First-principles data

Calculations on Hf0.5Zr0.5O2 (polar orthorhombic, No. 29) doped with In and Ta on 3.12% and 3.12% of the cation sites respectively (stress-free, one quasi-random Hf15Zr15InTaO64 cell, lowest unconstrained path found for polarization reversal in 32 formula units) with HSE06 on r2SCAN+rVV10 geometries (remark: not checked against measurements) yield a ferroelectric switching barrier of 54.4 meV per formula unit.
With r2SCAN meta-GGA, we obtain for polar orthorhombic Hf0.5Zr0.5O2 (space group Pca2_1) with 6.25% of the cations replaced by Sc and 3.12% of the anions replaced by F (stress-free, one quasi-random Hf15Zr15Sc2O62F2 cell, uniform polarization reversal through the tetragonal structure) (remark: not checked against measurements) a ferroelectric switching barrier of 70.6 meV per formula unit, an energy of the polarization-reversed state with respect to the starting state, for a fixed dopant arrangement of 8.6 meV per formula unit and a spontaneous polarization Ps (half the switched charge along c) of 49.5 μC/cm².
With HSE06 on r2SCAN+rVV10 geometries, we obtain for polar orthorhombic (Pca2_1) ZrO2, Ge on 6.25% of cation sites, uncompensated O vacancies on 1.56% of O sites (stress-free, one quasi-random Zr30Ge2O63 cell, uniform polarization reversal through the tetragonal structure) (remark: not checked against measurements) a ferroelectric switching barrier of 21.9 meV per formula unit.
With HSE06 on r2SCAN+rVV10 geometries, we obtain for wurtzite GaN with 8.33% Lu on the cation sublattice (stress-free, one quasi-random Ga44Lu4N48 cell, uniform polarization reversal through the layered hexagonal structure) (remark: not checked against measurements) a ferroelectric switching barrier of 418.7 meV per formula unit.
Calculations on wurtzite-type AlN with calcium substituted on 8.33% and silicon on 8.33% of the cation sites ((0001) film at 0% biaxial strain, one quasi-random Al40Ca4Si4N48 cell, lowest unconstrained path found for polarization reversal in 48 formula units) with r2SCAN+rVV10 (remark: not checked against measurements) yield a ferroelectric switching barrier of 80.4 meV per formula unit.
With r2SCAN+rVV10, we obtain for vacancy-compensated B-doped Pca2₁ ZrO2, B on 12.5% of cation sites and vacancies on 3.12% of O sites (stress-free, one quasi-random Zr28B4O62 cell, uniform polarization reversal through the tetragonal structure) (remark: not checked against measurements; the polar phase is strongly distorted; the band's highest image may be no saddle; the tetragonal structure is distorted) a ferroelectric switching barrier of 63.6 meV per formula unit.
Calculations on wurtzite AlN with 8.33% In on the cation sublattice (stress-free, one quasi-random Al44In4N48 cell, uniform polarization reversal through the layered hexagonal structure) with DFT (PBEsol) (remark: not checked against measurements) yield a ferroelectric switching barrier of 233.7 meV per formula unit, an energy of the polarization-reversed state with respect to the starting state, for a fixed dopant arrangement of 0.0 meV per formula unit and a spontaneous polarization Ps (half the switched charge along c) of 131.7 μC/cm².
With DFT-LDA, we obtain for ZrO2 (polar orthorhombic, Pca2_1) co-doped with Al on 6.25% and Ce on 3.12% of cation sites, with charge-compensating vacancies on 1.56% of the O sublattice (stress-free, one quasi-random Zr29Al2CeO63 cell, uniform polarization reversal with the polar and spacer layers swapping roles) (remark: not checked against measurements) a ferroelectric switching barrier of 29.4 meV per formula unit, an energy of the polarization-reversed state with respect to the starting state, for a fixed dopant arrangement of 16.8 meV per formula unit and a spontaneous polarization Ps (half the switched charge along c) of 47.2 μC/cm².
With r2SCAN+rVV10, we obtain for wurtzite Al0.83Sc0.17N with Lu on 16.7% of the cation sites (stress-free, one quasi-random Al32Sc8Lu8N48 cell, uniform polarization reversal through the layered hexagonal structure) (remark: not checked against measurements) a ferroelectric switching barrier of 126.2 meV per formula unit, an energy of the polarization-reversed state with respect to the starting state, for a fixed dopant arrangement of -7.0 meV per formula unit and a spontaneous polarization Ps (half the switched charge along c) of 109.6 μC/cm².
With HSE06 on r2SCAN+rVV10 geometries, we obtain for hexagonal wurtzite Al0.75Sc0.25N having Ca on 6.25% of its cation sites and compensating vacancies on 2.08% of its N sites (stress-free, one quasi-random Al33Sc12Ca3N47 cell, lowest unconstrained path found for polarization reversal in 48 formula units) (remark: not checked against measurements) a ferroelectric switching barrier of 62.5 meV per formula unit.
Calculations on wurtzite AlN with La on 16.7% of the cation sites ((0001) film at -1% biaxial strain, one quasi-random Al40La8N48 cell, lowest unconstrained path found for polarization reversal in 48 formula units) with r2SCAN meta-GGA (remark: not checked against measurements) yield a ferroelectric switching barrier of 45.7 meV per formula unit.
Calculations on wurtzite GaN with 16.7% Gd on the cation sublattice ((0001) film at -3% biaxial strain, one quasi-random Ga40Gd8N48 cell, lowest unconstrained path found for polarization reversal in 48 formula units) with r2SCAN meta-GGA (remark: not checked against measurements) yield a ferroelectric switching barrier of 93.2 meV per formula unit.